Computed values

[mBEEF] InPd4Sb3, thin (010)-oriented layer, ca. 11 Å thick, in the ordered crystal's own setting, outermost Sb sites occupied by As: work function = 5.05 eV
[vdW-DF-C09] (100)-oriented Ir5V surface (Cmmm), d_slab = 3.8 Å: work function = 5.05 eV
[DFT-HSE06] (010)-oriented Ge3MoSiW surface (Cm), d_slab = 8.2 Å: work function = 4.86 eV
[DFT-PBEsol] Pd2Pt3, thin (110)-oriented layer, thickness ≈ 8 Å, indexed as {100} in the underlying cubic cell, Au substituted for the outermost Pd: work function = 5.63 eV
[DFT (LDA)] (110)-oriented BiZr surface (P4/nmm), d_slab = 11.2 Å: work function = 4.35 eV
[DFT-PBEsol] BaCa2Zn2Ga2 (R-3m), (11-20) surface, 9.1 Å film: work function = 3.18 eV
[DFT-HSE06] (001)-oriented Fe4Ga4Y3 surface (I-43m), d_slab = 7.3 Å (remark: doubtful): work function = 4.51 eV
[GAM] (0001)-oriented MnPt3 surface (P63/mmc), d_slab = 6.7 Å: work function = 4.97 eV